Calculated properties

crystal & case & theory & remark & ground-state IAO charge of Al [e] \\
\hline
Al$_2$O$_3$ layer on the (001) surface of silicon & Al atom (bonded to 4 O at 1.71 to 1.86 Å; 4.5 Å from the defect's centre; 3.2 Å into the amorphous Al2O3 from the interface) at a Si dangling bond (backed by two Si and one O) (charge 0; spin moment 1 μB; 0.6 Å into the Si from the interface) in a stack & HSE06 & one small model of the interface & 1.36 \\
Al$_{0.25}$Ga$_{0.75}$N/Si$_3$N$_4$ heterostructure formed on the polar surfaces of Al$_{0.25}$Ga$_{0.75}$N & Al atom (bonded to 3 N at 1.80 to 2.06 Å and 1 Si at 2.55 Å; 2.7 Å from the defect's centre; 0.6 Å into the Al0.25Ga0.75N from the interface at the N face (000-1) of Al0.25Ga0.75N) at an N vacancy (charge -1; 3.3 Å into the Al0.25Ga0.75N from the interface at the N face (000-1) of Al0.25Ga0.75N) in a stack & HSE06 & one small model of the interface & 0.81 \\
all-amorphous Al$_2$O$_3$-on-InGaZnO$_4$ stack & Al atom (bonded to 4 O at 1.75 to 1.99 Å; 3.8 Å from the defect's centre; 2.9 Å into the amorphous Al2O3 from the interface) at an O vacancy with added F (charge +1; 0.9 Å into the amorphous Al2O3 from the interface) in a stack & HSE06 & one small model of the interface; includes a wider rearrangement of the stack; atoms move off their sites & 1.38 \\